DFT results

Q: What does HSE06+D3 give for SnCa2Te3 (No. 164)?
A: The total magnetic moment per atom is 0.00 Bohr magnetons per atom.

Task: estimate the r²SCAN+rVV10 result for Al2In2PtPd7 (No. 25).
Answer: total magnetic moment per atom 0.00 Bohr magnetons per atom

Task: estimate the r²SCAN result for Ni2Pt2As5 (P-6m2).
Answer: total magnetic moment per atom 0.00 Bohr magnetons per atom

Task: estimate the r²SCAN result for Ba23GeSb8B8O24 (No. 156).
Answer: total magnetic moment per atom 0.00 Bohr magnetons per atom